DFT results

* H12CuSnN2O6 (space group P-1), -3% biaxial strain in the (100) plane: r2SCAN+D3(BJ) longest Sn–X distance (X = first-shell neighbor) 2.080 Å, strain perpendicular to the (100) plane 1.673 %
* Co2SnSi (space group Imm2): GGA-PBE longest Sn–X distance (X = first-shell neighbor) 2.698 Å
* SnSiO4 (space group Pmn21), -0.75% isotropic strain within the (100) plane: GGA-PBEsol longest Sn–X distance (X = first-shell neighbor) 2.066 Å, strain perpendicular to the (100) plane 0.530 %
* SnGe (space group C2/m), +4.5% isotropic strain within the (010) plane: GGA-PBEsol longest Sn–X distance (X = first-shell neighbor) 3.322 Å, strain perpendicular to the (010) plane -7.877 %
* Ag5CuSn2 (space group Pm), +3% uniaxial strain along [100]: GGA-PBE longest Sn–X distance (X = first-shell neighbor) 3.105 Å, strain averaged over the two transverse directions -1.041 %
* AgCuAu2Sn2 (space group Immm), uniaxial strain ε = -1.5% along [001]: GGA-PBE longest Sn–X distance (X = first-shell neighbor) 3.058 Å
* SnF2Br2 (space group Cmmm), -1.2% biaxial strain in the (010) plane: r2SCAN+D3(BJ) longest Sn–X distance (X = first-shell neighbor) 2.064 Å, strain perpendicular to the (010) plane 0.299 %
* Sn3SiO8 (space group C2/m), -1% isotropic strain within the (001) plane: r²SCAN longest Sn–X distance (X = first-shell neighbor) 2.088 Å, strain perpendicular to the (001) plane 1.136 %
* SnGeTe2 (space group C2/m), +0.75% isotropic strain within the (100) plane: r²SCAN longest Sn–X distance (X = first-shell neighbor) 3.294 Å, strain perpendicular to the (100) plane -0.609 %
* Ag5NiSn2 (space group Pm), +1% isotropic strain within the (100) plane: GGA-PBEsol longest Sn–X distance (X = first-shell neighbor) 3.124 Å, strain perpendicular to the (100) plane -1.304 %
* mohite (dicopper tin trisulfide), +1.6% isotropic strain within the (100) plane: GGA-PBEsol longest Sn–X distance (X = first-shell neighbor) 2.536 Å, strain perpendicular to the (100) plane -1.179 %
* SnGe2Si3N8 (space group C2), +2% isotropic strain within the (001) plane: GGA-PBEsol longest Sn–X distance (X = first-shell neighbor) 2.001 Å, strain perpendicular to the (001) plane -1.285 %
* SnCd3Se2Te2 (space group C2/m), +1% isotropic strain within the (001) plane: GGA-PBEsol longest Sn–X distance (X = first-shell neighbor) 3.082 Å, strain perpendicular to the (001) plane -0.788 %
* Pt3Zn3Sn2 (space group Pmm2), -1.6% uniaxial strain along [100]: GGA-PBEsol longest Sn–X distance (X = first-shell neighbor) 3.375 Å, strain averaged over the two transverse directions 0.982 %
* Sn4SiGe5 (space group Imm2), uniaxial strain ε = +3% along [010]: r²SCAN longest Sn–X distance (X = first-shell neighbor) 2.784 Å, strain averaged over the two transverse directions -0.689 %
* Sn3SeO6 (space group P-1), +1.6% isotropic strain within the (001) plane: rev-vdW-DF2 longest Sn–X distance (X = first-shell neighbor) 2.855 Å, strain perpendicular to the (001) plane -1.853 %
* PdNiSn2 (space group Pmc21), uniaxial strain ε = +1.5% along [010]: GGA-PBEsol longest Sn–X distance (X = first-shell neighbor) 2.898 Å, strain averaged over the two transverse directions -0.504 %
* cadmium metastannate (CdSnO3) (space group C2/m), uniaxial strain ε = -1.2% along [010]: r²SCAN longest Sn–X distance (X = first-shell neighbor) 2.230 Å, strain averaged over the two transverse directions 0.379 %
* Cu2NiSn (space group Amm2): GGA-PBEsol longest Sn–X distance (X = first-shell neighbor) 2.727 Å
* Hf2SnGeO8 (space group Cmmm), +0.5% biaxial strain in the (001) plane: GGA-PBEsol longest Sn–X distance (X = first-shell neighbor) 2.098 Å, strain perpendicular to the (001) plane -0.311 %
* Ca2AgSn (space group Amm2): GGA-PBEsol longest Sn–X distance (X = first-shell neighbor) 3.248 Å
* Sn2S3Se (space group Imm2), +0.75% isotropic strain within the (001) plane: r²SCAN longest Sn–X distance (X = first-shell neighbor) 2.709 Å, strain perpendicular to the (001) plane -0.671 %
* CuIn2Sn2 (space group C2/c), -1% biaxial strain in the (100) plane: GGA-PBEsol longest Sn–X distance (X = first-shell neighbor) 2.741 Å, strain perpendicular to the (100) plane 0.672 %
* AuIn2Sn2 (space group C2/c), uniaxial strain ε = +1.2% along [001]: GGA-PBE longest Sn–X distance (X = first-shell neighbor) 3.127 Å, strain averaged over the two transverse directions -0.447 %
* Sn3Ge8Si3 (space group Cm), uniaxial strain ε = +0.75% along [001]: GGA-PBE longest Sn–X distance (X = first-shell neighbor) 2.807 Å, strain averaged over the two transverse directions -0.197 %
* Sn3Ge5 (space group Pm), pressure: 0.5 GPa: r²SCAN longest Sn–X distance (X = first-shell neighbor) 2.790 Å, volumetric strain -0.858 %
* SnSi2Ge3 (space group Imm2), uniaxial strain ε = -0.5% along [001]: r²SCAN longest Sn–X distance (X = first-shell neighbor) 2.642 Å, strain averaged over the two transverse directions 0.136 %
* Rb2SnO2 (space group P212121), -0.5% biaxial strain in the (001) plane: GGA-PBE longest Sn–X distance (X = first-shell neighbor) 2.116 Å, strain perpendicular to the (001) plane 0.162 %
* CuSn4 (space group Ccce), uniaxial strain ε = -3% along [010]: GGA-PBEsol longest Sn–X distance (X = first-shell neighbor) 3.339 Å
* HfSn3O8 (space group Pmmm): GGA-PBEsol longest Sn–X distance (X = first-shell neighbor) 2.077 Å
* Si4GeSn3 (space group P2), -1% isotropic strain within the (001) plane: r²SCAN longest Sn–X distance (X = first-shell neighbor) 2.719 Å, strain perpendicular to the (001) plane 0.818 %
* PbCdSnTe3 (space group Cm), uniaxial strain ε = +4.5% along [100]: GGA-PBEsol longest Sn–X distance (X = first-shell neighbor) 3.373 Å, strain averaged over the two transverse directions -0.767 %